DFT results

We ran r2SCAN+rVV10//rev-vdW-DF2 on the reaction AlHCl2* → AlCl2* + H* on Al/Cu-terminated θ-CuAl2(101) (remark: the same calculation in rev-vdW-DF2 missed its lab check) and found that its activation barrier relative to the adsorbed reactant is 0.06 eV and its transition-state energy relative to the gas-phase reactant is -1.55 eV.